Simulation summary

SrAg2SiTe4 (I222) | B3PW91 | V/N: 31.7 Å³/atom
Fe-Co compound Fe$_7$Co$_2$ (#164), +1.5% biaxial strain in (0001), no Poisson relaxation | PBEsol (remark: doubtful) | strain energy: 7.062 meV per atom
CdSiN2 (I-42d), +2.4% biaxial strain in the (001) plane | GLLB-SC | hole effective mass m$_h$* harmonically averaged over directions: 1.419 m_e
chromium ruthenium phosphide CrRuP (#62) | r2SCAN | largest on-site spin moment: 3.268 μB
HfZrSbP (P-6m2) | HSE06 | minimum optical phonon frequency ω$_{min}$ at the Γ point (imaginary modes negative): 86.52 cm-1
Ta-Co-Ag compound Ta$_4$Co$_7$Ag (#166), -3% uniaxial deformation along [1$\bar{1}$00], cell otherwise fixed | r2SCAN | magnetic moment: 0.89 μB/atom
Ti-Ta-W compound TiTa$_2$W$_4$ (#12) | r2SCAN | a-axis length: 10.14 Å | unit-cell parameter b: 3.200 Å | cell parameter along the c axis: 7.200 Å | crystal density: 16.43 g/cm^3 | mean nearest-neighbor separation: 2.754 Å | β (conventional cell): 97.57 deg
NbOBrI$_2$ (#12) | HSE06+D3 | calculated energy gap: 1.49 eV
Ti-Fe-In compound TiFe$_2$In (#123) | r2SCAN+SOC (remark: doubtful) | average DOS within approximately ±0.2 eV of the Fermi level: 0.765 states/eV per atom | largest on-site spin moment: 2.140 μB | maximum on-site orbital magnetic moment (absolute value): 0.082 μB
Cs2LiCrH6 (P-3m1) | CAM-B3LYP | magnetic moment: 0.30 μB/atom
Mg$_2$Ba$_2$Sb$_2$O (#139) | SevenNet-l3i5 (machine-learned potential) (remark: without LO-TO splitting) | ω$_{max}$(Γ): 270 cm-1
Ta-Mo compound Ta$_3$Mo$_5$ (#44), +1% (100) biaxial strain | r2SCAN | average DOS within approximately ±0.2 eV of the Fermi level: 0.493 states/eV per atom | strain energy: 4.879 meV per atom | average in-plane normal stress (+ tensile, − compressive): 4.815 GPa
Y₃MnAl₃SiGe (P6̄, no. 174), alternating spin-up and spin-down (101̄1) planes | r2SCAN | average DOS within approximately ±0.4 eV of the Fermi level: 0.340 states/eV per atom | largest on-site spin moment: 3.030 μB
Cu2MnSn (Fm-3m), spins parallel | TM | magnetic moment: 0.96 μB/atom [measured: Cu2MnSn (Heusler, Fm-3m): saturation moment per atom = 1.03 μB (0 K)]
cesium potassium zinc phosphide CsKZn$_2$P$_2$ (#164) | r2SCAN | minimum optical phonon frequency ω$_{min}$ at the Γ point (imaginary modes negative): 51.06 cm-1
InGa3P4 (P3m1), -3% biaxial strain in the (10-10) plane, other dimensions held | r2SCAN+rVV10 | mean nearest-neighbor separation: 2.323 Å | d$_{min}$(In–first shell): 2.429 Å | largest In–ligand distance in the first coordination shell: 2.473 Å
hafnium zirconium boride HfZrB$_2$ (#123), at the lattice parameters of HfZrC$_2$ | r2SCAN (remark: without LO-TO splitting) | ω$_{max}$(Γ): 640 cm-1
hafnium platinum nickel silicide Hf$_2$PtNiSi$_4$ (#6), -0.75% (001) biaxial strain | PBEsol | average DOS within approximately ±0.2 eV of the Fermi level: 0.275 states/eV per atom | strain energy: 1.119 meV per atom | average in-plane normal stress (+ tensile, − compressive): -1.717 GPa
Ba4Fe (Pm-3m) | LDA (remark: doubtful) | G$_{VRH}$: 8.46 GPa | VRH Young's modulus: 22.10 GPa | C$_{11}$: 25.91 GPa | C$_{12}$: 15.66 GPa | C$_{44}$: 11.83 GPa | Voigt-Reuss-Hill Poisson ratio ν$_{VRH}$: 0.307
Sc$_4$Sb$_2$PSe (#123) | PET-OMAD-S (machine-learned potential) | V/N: 21.8 Å³/atom
CaTiSiGeO7 (P1) | MACE-MPA-0+D3(BJ) (machine-learned potential) | minimum optical phonon frequency ω$_{min}$ at the Γ point (imaginary modes negative): 107.2 cm-1
CH7P7S4 (Pc) | r2SCAN+D3(BJ) | first-shell ⟨d⟩ at the S site: 1.936 Å
hafnium vanadium nitride Hf$_3$V$_4$N$_7$ (#12) | MACE-MPA-0 (machine-learned potential) | V/N: 10.3 Å³/atom
MgHg2S3 (Cm) | PBEsol (remark: doubtful: it relaxed to a cell whose proportions differ from the given one's by over 8%) | effective mass of electrons: 0.06 m_e
Ti-Mo compound TiMo$_4$ (#12) | r2SCAN | V/N: 15.7 Å³/atom
zinc tungsten selenide ZnWSe$_4$ (#15) | rev-vdW-DF2 | average DOS within approximately ±0.4 eV of the Fermi level: 0.274 states/eV per atom
Ce$_2$SeH$_4$ (#166) | MACE-MPA-0 (machine-learned potential) | bulk modulus: 64 GPa
Y-Zr-Ir compound Y$_2$ZrIr$_3$ (#123), -1% (001) biaxial strain | v2-sregTM | calculated energy gap: 0.00 eV
Ta$_3$Si$_5$Ge (#5) | PET-MAD-S 1.6 (machine-learned potential) | bulk modulus: 163 GPa
Nb-Cu-Pt compound Nb$_{16}$CuPt (#65) | HISS+SOC | average DOS within approximately ±0.4 eV of the Fermi level: 0.780 states/eV per atom
Pb$_4$SSe$_3$ (#65) | HSE06 (remark: doubtful) | hole effective mass m$_h$* harmonically averaged over directions: 0.131 m_e
Y-Ni-Au compound YNiAu$_4$ (#216) | SevenNet-l3i5 (machine-learned potential) | ΔH$_f$: -0.20 eV atom⁻¹